Calculated properties

formula & symmetry & system & theory & ΔHf [eV per atom] \\
\hline
Nb₄Cr₂IrRh & P4/mmm & 1/1 superlattice & r²SCAN & -0.18 \\